Calculated properties

amorphous HfO<sub>2</sub> with 6.7 OH/nm², reaction O-H* + SiH3(nBu) → O-SiH2(nBu)* + H2 (SiH3(nBu) = butylsilane), lateral cell area 1.19 nm², under 10 Pa of gas | transition-state theory on rev-vdW-DF2//r2SCAN+rVV10 (remark: this method missed its lab check on sticking probabilities; a lower path may exist; one patch of a glass that a learned potential made) | Arrhenius activation energy of the reaction from the adsorbed state (250 °C) 1.11 eV | log10 of the rate constant of the reaction from the adsorbed state in s⁻¹ (250 °C) 0.2 | log10 of the reverse rate constant in s⁻¹ (250 °C) -6.9 | log10 of the reaction probability per collision (250 °C) -11.3
α-cristobalite SiO<sub>2</sub>(101) surface with 4.9 Cl atoms per nm², reaction Cl* + MoOCl4 → MoOCl5* (bound by one of its O in the place of that Cl), lateral cell area 1.63 nm², under 10 Pa of gas | transition-state theory on r2SCAN+rVV10 (remark: this method missed its lab check on sticking probabilities; with estimated vibrations) | Arrhenius activation energy of the reaction from the adsorbed state (250 °C) 1.39 eV | log10 of the prefactor of the reaction from the adsorbed state in s⁻¹ (250 °C) 11.4 | log10 of the rate constant of the reaction from the adsorbed state in s⁻¹ (250 °C) -2.0 | log10 of the reverse rate constant in s⁻¹ (250 °C) 1.6 | log10 of the forward rate per site in s⁻¹, ignoring the reverse reaction (250 °C) -11.0
bare Cu(111) surface, reaction [C4H9S]* + TiI4 → I* + [C4H9S]TiI3 at a full inhibitor layer of butanethiol (bound by BuSH → C4H9S* + ½ H2; 6.1 per nm²), lateral cell area 1.48 nm², under 10 Pa of gas | transition-state theory on optB88-vdW//r2SCAN+rVV10 (remark: not checked against measurements; a higher saddle may lie on the way; an inhibitor lifts off the surface, over an unknown barrier; from a constrained structure, not a true saddle; includes a rearrangement of the surface; the top may be a constrained point on the way into the layer; with estimated vibrations) | Arrhenius activation energy of the reaction from the adsorbed state (400 °C) 2.14 eV | log10 of the rate constant of the reaction from the adsorbed state in s⁻¹ (400 °C) -2.9 | log10 of the reverse rate constant in s⁻¹ (400 °C) -1.2 | log10 of the reaction probability per collision (400 °C) -15.7
bare Ru(0001) surface, reaction [C4H11O3Si]H* + HfCp(NMe2)3 → [C4H11O3Si]Hf(C5H5)(NMe2)2* + HNMe2 (HfCp(NMe2)3 = (cyclopentadienyl)tris(dimethylamido)hafnium) at a full inhibitor layer of butyltrihydroxysilane (bound by Si(nBu)(OH)3 → SiC4H11O3* + ½ H2; 5.1 per nm²), lateral cell area 1.57 nm², under 10 Pa of gas | transition-state theory on rev-vdW-DF2//r2SCAN+rVV10 (remark: not checked against measurements; from a constrained structure, not a true saddle; with estimated vibrations) | Arrhenius activation energy of the reaction from the adsorbed state (250 °C) 4.13 eV | log10 of the rate constant of the reaction from the adsorbed state in s⁻¹ (250 °C) -31.5 | log10 of the reaction probability per collision (250 °C) -45.5